compound	case	functional	remark	Rice-Wang change in work of separation per solute atom, solute on the CuAl2 fracture surface (negative if embrittling) [eV]
P substituting for Al at the coincidence interface of Al-terminated θ-CuAl2(001) with TiN(001)	one solute atom per 0.72 nm², matched at 1:4 surface cells, rotated by 0°, TiN strained by 0.3% and 0.3%	RPBE	the same calculation in r2SCAN missed its lab check; an idealized interface, with no sites tried inside the TiN	-0.27